First-principles data

When monoclinic ordered GeS₀.₂₅Se₀.₅Te₀.₂₅ (space group #6) (ε = -3% along [010], all other strain components zero) is calculated with rev-vdW-DF2 (remark: doubtful: the gap is so narrow that the bands may be inverted), the me* is 0.24 mₑ.